{"compound": "C6H18B3Cl6N3Pb3", "space_group": "R3c", "method": "DFT-LDA", "remark": "doubtful", "hole effective mass (harmonic mean over directions) [m0]": 1.639}
{"compound": "C18H4F4N4S4", "space_group": "#2", "system": "at 3 GPa", "method": "r2SCAN+rVV10", "hole effective mass (harmonic mean over directions) [m0]": 1.259}
{"compound": "Ba2Mg2Sb3", "space_group": "#12", "system": "+1% uniaxial strain along [001]", "method": "r2SCAN meta-GGA", "hole effective mass (harmonic mean over directions) [m0]": 0.451, "E(ε) − E(0) [meV atom⁻¹]": 0.636, "σ (uniaxial, tension positive) [GPa]": 0.624}
{"compound": "BaZnO2", "space_group": "#152", "system": "+2% uniaxial strain along [0001]", "method": "DFT (PBEsol)", "hole effective mass (harmonic mean over directions) [m0]": 2.150, "E(ε) − E(0) [meV atom⁻¹]": 1.542, "σ (uniaxial, tension positive) [GPa]": 1.641}
{"compound": "HfMnIrSn", "space_group": "#216", "method": "r2SCAN meta-GGA", "hole effective mass (harmonic mean over directions) [m0]": 0.284, "Hill shear modulus [GPa]": 112.3, "E_VRH [GPa]": 286.1, "elastic stiffness constant C11 [GPa]": 348.1, "elastic stiffness constant C12 [GPa]": 141.5}
{"compound": "LiInGeSe4", "space_group": "#82", "method": "MS2", "hole effective mass (harmonic mean over directions) [m0]": 0.500}
{"compound": "Mg7Se5Te2", "space_group": "#160", "system": "+1% uniaxial strain along [11-20]", "method": "r2SCAN meta-GGA", "hole effective mass (harmonic mean over directions) [m0]": 0.564, "E(ε) − E(0) [meV atom⁻¹]": 0.398, "σ (uniaxial, tension positive) [GPa]": 0.458}
{"compound": "LaFCl2", "space_group": "#160", "method": "HSE06+D3", "hole effective mass (harmonic mean over directions) [m0]": 1.236}